tetragonal BiInOS₂ in P4/nmm, tetragonal / HSE06+D3(BJ) / calculated band gap 1.8 eV
orthorhombic BaFePtP₂ in F222, orthorhombic, -3% uniaxial strain along [110] / HSE12 / calculated band gap 0.0 eV
trigonal GaBP₂ in P3m1, trigonal, +0.8% biaxial strain in the (11-20) plane / GW (G0W0@r2SCAN) / calculated band gap 1.0 eV
orthorhombic HfBi₂Sb in Cmc2₁, orthorhombic / HSE06 / calculated band gap 0.0 eV